{"formula": "surface-hydroxylated (0001) α-Al2O3 (areal density of bridging OH = 15.3 nm⁻²)", "case": "Al atom (bonded to 3 Cl, and to 3 O of the surface) of intact adsorbed Al2Cl6, coverage 0.73 per nm²", "xc": "PBEsol ΔSCF on r2SCAN+rVV10 geometries", "remark": "its lab check passed, but had no case like this; partly dissociated, with a bond stretched by over 18%", "Al 2p3/2 binding energy shift relative to the substrate peak [eV]": 1.48}